Calculated properties

- Cs$_2$Mn$_3$Se$_4$ (cesium manganese selenide) in Ibam, orthorhombic, $\mathrm{Fe_{Mn}}$ center (site 1 of 2), substitution level 1/12: r2SCAN+rVV10 (remark: not the ground state; doubtful: it includes the strain energy of another functional's geometry) substitution energy 1.37 eV
- intermetallic Ti$_3$IrRh$_2$ in P4/mmm, tetragonal, $\mathrm{Hf_{Ti}}$ center (next to 4 Ir, 4 Rh and 4 Ti), substitution level 1/12: HSE06 (remark: doubtful: it includes the strain energy of another functional's geometry) substitution energy 0.03 eV
- Hf$_3$Ge$_2$ (hafnium germanide) in P4/mbm, tetragonal, $\mathrm{Ni_{Hf}}$ center (4-fold site), substitution level 1/18: AM05 (remark: doubtful: it includes the strain energy of another functional's geometry) substitution energy 1.54 eV
- MgAgSe$_2$O$_6$ in C2/m, monoclinic, $\mathrm{Bi_{Se}}$ center, substitution level 1/6: AM05 (remark: doubtful: it includes the strain energy of another functional's geometry) substitution energy 0.39 eV
- rock-salt ZnO in Fm-3m, Na substituting for Zn, 1 in 27: optB88-vdW (remark: doubtful: it includes the strain energy of another functional's geometry) substitution energy 0.29 eV
- Ti$_5$Si$_3$ (titanium silicide) in P6$_3$/mcm, hexagonal, $\mathrm{Li_{Ti}}$ center (15-fold site), substitution level 1/20: SevenNet-l3i5 (machine-learned potential) substitution energy 1.61 eV
- Ge$_3$Si$_5$ in I-42m, tetragonal, $\mathrm{Al_{Ge}}$ center (site 1 of 2), substitution level 1/24: PBEsol (remark: doubtful) substitution energy 0.73 eV
- MoPt6Ni5 in Cmmm, Fe substituting for Pt (next to 2 Mo, 6 Ni and 4 Pt), 1 in 18: SevenNet-0 (machine-learned potential) substitution energy -0.05 eV